fluorinated (001) surface of monoclinic HfO$_{2}$ with a bridging F coverage of 7.6 nm⁻², F atom (in F5Mo; bonded to Mo, and to Hf of the surface) of reacted MoF6 (split into F5Mo (on Hf and O) and F (on Hf)), areal coverage of 0.95 per square nanometer
functional: HSE06 ΔSCF on r²SCAN+rVV10 geometries
remark: not checked against measurements; one of several forms of this termination; the surface is metastable, as it has a lower form; other products may be lower
F 1s binding energy minus that of F bonded to Mo in gaseous MoF$_{6}$: -1.45 eV